Calculated properties

Formula, Method, Remark, log10 k_fwd (s⁻¹) at 200 °C, log10 k_fwd (s⁻¹) at 300 °C, log10 k_fwd (s⁻¹) at 400 °C, "log10 of the reverse rate coefficient in s⁻¹ per surface site at 300 °C, for unit coverages of the reacting species"
surface reaction CH3CHOH_ads → CH3CHO_ads + H_ads on single-crystal Mo(110), harmonic transition-state theory on r2SCAN+rVV10//rev-vdW-DF2, the same calculation in rev-vdW-DF2 missed its lab check on barriers, 8.5, 9.3, 9.8, -3.9
the reaction COOH* → CO* + OH* on Ru(0001), harmonic transition-state theory on r2SCAN+rVV10//rev-vdW-DF2, the same calculation in rev-vdW-DF2 missed its lab check on barriers, 8.8, 9.7, 10.3, 0.4